Simulation summary

* monoclinic K₃AlTe₃ in P2₁/c, No. 14: r2SCAN optical dielectric constant calculated with r2SCAN 4.09
* hexagonal ZnTe in P6₄22, No. 181: r2SCAN optical dielectric constant calculated with r2SCAN 10.86 [measured: ZnTe (cubic, F-43m): electronic permittivity = 7.3 (300 K)]